{"formula": "MgRuGa", "sg": "Amm2", "case": "(100) surface, 14.7 Å film", "xc": "r2SCAN+SOC", "DOS within ~0.2 eV of E_F [states/eV per atom]": 0.410}
{"formula": "WSnTe4", "sg": "P1", "xc": "HSE06", "DOS within ~0.4 eV of E_F [states/eV per atom]": 0.440}
{"formula": "Y2Ni3TlGe4", "sg": "P-4m2", "xc": "HSE06", "computed band gap [eV]": 0.00}
{"formula": "Ag5Al", "sg": "P-62m", "case": "(10-10) surface, 8.6 Å film", "xc": "HSEsol", "computed band gap [eV]": 0.00}